Calculated properties

Ta2MoWCN in Pm, 1 + 1 superlattice by r²SCAN → mean interatomic distance between tungsten and its 3 nearest neighbouring atoms 2.150 Å, mean interatomic distance between molybdenum and its 3 nearest neighbouring atoms 2.166 Å